Calculated properties

Task: estimate the r2SCAN meta-GGA result for SrRhGa$_{2}$ (space group Pnma).
Answer: CIELAB lightness L* 76, CIELAB red-green coordinate a* 3, CIELAB b* 4 and chroma in the CIE L*a*b* colour space 5